Calculated properties

rev-vdW-DF2 run on OH-terminated amorphous SiO2 (4.1 OH nm⁻²), band of the antisymmetric Si-O stretch of OH bonded to Si (one mode per cell) at the reacting site before the step (O)2Hf(NEtMe)2* + H2O → (O)2Hf(NEtMe)(OH)* + HNEtMe (earlier: Hf(NEtMe)4 binds at O-H and loses NEtMe as HNEtMe, then the grafted group loses NEtMe as HNEtMe to another O-H), cell area 1.5 nm² (remark: not checked against measurements; one small patch, and a learned potential made the glass) finished: infrared band strength per cell for out-of-plane polarisation = 5.2 km/mol